Simulation summary

orthorhombic CaPtO3 (calcium platinum oxide) (space group Cmcm) by DFT (PBE) => calculated VBM–CBM gap 1.20 eV
cinnabar-type HgSe (space group P3121) by HSE06 hybrid DFT => calculated VBM–CBM gap 1.56 eV; vs experiment: HgSe (F-43m): band gap 0.0 eV (zero-gap material)
triclinic Li2Sr6Cr2ON8 (space group P-1) by HSE06 hybrid DFT => calculated VBM–CBM gap 2.76 eV
rhombohedral Li6BN3 (space group R-3c) by DFT (PBE) => calculated VBM–CBM gap 1.04 eV
BaCdTe2 (space group I4/mcm) by HSE06 hybrid DFT => calculated VBM–CBM gap 1.84 eV
trigonal CaMg2As2 (calcium magnesium arsenide) (space group P-3m1) by HSE06 hybrid DFT => calculated VBM–CBM gap 1.91 eV
HgAu2O2 (space group P41212) by HSE06 hybrid DFT => calculated VBM–CBM gap 0.50 eV
La5Cr3Tc3O18 (space group P1) by r2SCAN meta-GGA => calculated VBM–CBM gap 1.56 eV
tetragonal hafnium nitride bromide (HfNBr) (space group P4/nmm) by HSE06 hybrid DFT => calculated VBM–CBM gap 3.37 eV
trigonal magnesium hexafluorozirconate (MgZrF6) (space group P312) by r2SCAN0 => calculated VBM–CBM gap 10.60 eV
hexagonal Er-Pd-In compound ErPdIn (space group P-62m) by DFT (PBE) (remark: 4f levels left out) => calculated VBM–CBM gap 0.00 eV
monoclinic ZnMn4Fe2O7 (zinc manganese iron oxide) (space group C2/m) by r2SCAN+U => calculated VBM–CBM gap 1.18 eV